Computed values

Formula	System	Method	Remark	Isotropic ¹⁷O hyperfine coupling [MHz]	Principal ¹⁷O hyperfine value (smallest in size) [MHz]	Principal ¹⁷O hyperfine value (middle in size) [MHz]	Principal ¹⁷O hyperfine value (largest in size) [MHz]
low-density amorphous InGaZnO4 (5.24 g/cm³)	O atom (neighbours Ga at 1.81 Å (which has 3 O), Ga at 1.83 Å (4 O), Zn at 2.24 Å (5 O); 3.34 Å from the defect) at an O vacancy holding one H (charge 0; as H on metal; the missing O was bonded to 1 In and 2 Zn; nearest metals Zn at 1.9 Å, In at 2.4 Å, Zn at 2.9 Å, Ga at 3.1 Å and Ga at 3.4 Å)	r²SCAN	not checked against measurements; a learned potential made the glass; the structure isn't a minimum in HSE06; this form is never the stable one in HSE06	-32.2	-13.8	-14.6	-68.1